Simulation summary

Crystal; Symmetry; System; Theory; Volume change [%]
ZrTi6N7; R-3m; at 5 GPa; PBE; -1.776
rhombohedral Bi2Se3; R-3m; at 3 GPa; PBE+D3(BJ); -5.868
magnesium zinc selenide MgZnSe₂; R3̄m, rhombohedral; under 1.5 GPa pressure; PBE; -2.160
scandium aluminum oxide ScAlO₃; R3̄c, rhombohedral; under 15 GPa pressure; PBEsol; -6.315
magnesium zinc oxide MgZnO₂; P3m1, trigonal; under 2.5 GPa pressure; PBE; -1.946
cassiterite (SnO₂); -; under 8 GPa pressure; PBEsol; -3.799
Co-Pt-Pd-Ni compound Co₃PtPd₈Ni₄; R3m, rhombohedral; under 8 GPa pressure; PBEsol; -3.346
Pd-Pb compound PdPb₂; I4/mcm, tetragonal; under 2 GPa pressure; PBEsol; -2.305
Mg₂SSe; P3m1, trigonal; under 4 GPa pressure; PBE; -6.728
niobium selenide Nb₂Se₅; I4/mmm, tetragonal; under 4 GPa pressure; PBE; -11.32
barium phosphide Ba₃P; P6₃/mcm, hexagonal; under 6 GPa pressure; r²SCAN; -43.08
niobium phosphide NbP; I4₁md, tetragonal; under 4 GPa pressure; PBEsol; -1.878
Ga₂TeSe; P3m1, trigonal; under 8 GPa pressure; PBE+D3(BJ); -14.90
Ru2Co2Cu3Al7; P4mm; at 12 GPa; PBE; -6.601
Cu₂SSe; P3m1, trigonal; under 20 GPa pressure; PBE; -16.54
cadmium zinc phosphide CdZn₂P₂; P4̄2m, tetragonal; under 10 GPa pressure; PBEsol; -9.954